Crystal & Symmetry & Functional & Remark & Energy of mixing from SrMg2N2 and CaMg2N2 in the P-3m1 structure [meV/atom] \\
\hline
Sr$_2$CaMg$_6$N$_6$ & P-31m & WC & doubtful: it includes the strain energy of another functional's geometry & 7.787 \\